First-principles data

When an O atom (bonded to 1 In and 2 Ga; 3.57 Å from the defect) at interstitial H (charge -1; as a hydroxyl; nearest metals In at 2.4 Å, Ga at 2.4 Å, Ga at 2.5 Å, Ga at 2.8 Å and Ga at 3.1 Å) in indium gallium oxide (amorphous, 1 In per 1 Ga) is calculated with LAK on r2SCAN geometries (remark: such values missed their lab check; a learned potential made the glass; it may ionize in a larger cell; metals trap two of the electrons, and in HSE06 such forms are almost never as stable as charge +1), the quadrupole coupling C_Q of ¹⁷O is 4.76 MHz.
When Al on Si's site next to interstitial Li in α-quartz SiO2 (P3221) (charge 0, atom: Li with 4 O at 1.91 to 2.00 Å, 1 Al at 2.60 Å and 1 Si at 2.61 Å, part of the defect) is calculated with PBEsol ΔSCF on r2SCAN geometries (remark: such values missed their lab check, which had only other elements), the core-level Li 1s binding-energy shift (relative to interstitial Li at charge +1) is -1.46 eV.
When a substitutional In impurity at the C site (In_C) in titanium(IV) carbide (Fm-3m) (chemical potentials bounded by the elemental phases or spontaneous vacancy formation, competing compounds not considered) is calculated with r²SCAN (remark: not checked against measurements), the solution energy (Ti-rich, In from bulk In) is 5.54 eV and the solution energy (C-rich, In from bulk In) is 6.34 eV.
We ran r2SCAN molecular dynamics on the recoil ejection of OH from the surface of hydroxylated anatase TiO2(001), with 4.7 terminal OH per nm² (individual trajectory after a 5.724 eV surface-normal kick toward the vacuum on OH as a whole, linked to the slab by 1 O–Ti bond, its O located 0.75 Å below the uppermost atom, 1.28 nm² cell at 0 K) and found that its kinetic energy of the OH along the normal (at 6.93 fs) is 4.51 eV, its kinetic energy of the OH along the normal (at 15.15 fs) is 2.82 eV, its kinetic energy of the OH along the normal (at 24.15 fs) is 1.75 eV, its kinetic energy of the OH along the normal (at 37.65 fs) is 0.97 eV and its kinetic energy of the OH along the normal (at 54.15 fs) is 0.56 eV.
We ran r2SCAN+rVV10 on the reaction S-S + CH3OH → S-OCH3 + H-S of one molecule with one S-S bond in amorphous phase of GeS2 (one bond, 2.06 Å, low-TS site, attacked S: 1 S, 1 Ge, leaving S: 1 S, 1 Ge, at 100° to the bond) (remark: a learned potential made the glass; other bonds change too) and found that its zero-point correction to the reaction energy (from the free gas and the empty glass) is -0.01 eV.
We ran r2SCAN+rVV10 on a substitutional Se impurity at the As site (Se_As) in AlIn3As4 (P-43m) (ordered alloy) and found that its Bader charge of the Se atom (defect charge +1) is -1.06 e.
When Lu-doped polar orthorhombic Hf0.5Zr0.5O2 (Pca2₁) with Lu on 6.25% of cation sites and charge-compensating vacancies on 1.56% of O sites ((111) epitaxial film, +2% biaxial strain, alloy modeled by one Hf15Zr15Lu2O63 SQS, polarization reversal of 32 formula units along the lowest path found without constraints) is calculated with HSE06 on r2SCAN+rVV10 geometries, the computed band gap (at the transition state) is 5.33 eV.
We ran r2SCAN molecular dynamics on the recoil ejection of Hf from the surface of initially bare monoclinic HfO2(-111), then modified (O replaced by 2 Br: 3.1 per nm²) (kick along the outward normal to the Hf atom, which has 5 Hf-O and 2 Hf-Br bonds to the surface and lies 2.43 Å below the highest atom, 1.31 nm² cell at 0 K) (remark: not checked against measurements) and found that its outward kinetic energy left to the HfBr2O once it has escaped (estimated after a recoil of 18.97 eV) is 1.96 eV, its outward kinetic energy left to the HfBr2O once it has escaped (estimated after a recoil of 23.85 eV) is 5.46 eV and its outward kinetic energy left to the HfBrO once it has escaped (estimated after a recoil of 32.91 eV) is 9.79 eV.